compound	system	functional	remark	log10 of the high-pressure-limit rate constant (cm³ molecule⁻¹ s⁻¹) at 100 °C	log10 of the high-pressure-limit rate constant (cm³ molecule⁻¹ s⁻¹) at 200 °C	log10 of the high-pressure-limit rate constant (cm³ molecule⁻¹ s⁻¹) at 300 °C	log10 of the high-pressure-limit rate constant (cm³ molecule⁻¹ s⁻¹) at 400 °C
gas-phase reaction HfCpCl3 + cyclo[CH2SiH2CH2SiH2] → Hf(CH2SiH2CH2SiH2(cyclo[CHCHCHCHCH]))Cl3	second reactant: a molecular model of a carbosilane ring of two Si; surface modeled: a low-k organosilicate	transition-state theory with Eckart tunneling on ωB97M-V//ωB97X-D3(BJ)	not checked against measurements; another of the model's groups binds in the highest saddle, which may lie too low	-46.5	-40.1	-35.9	-32.9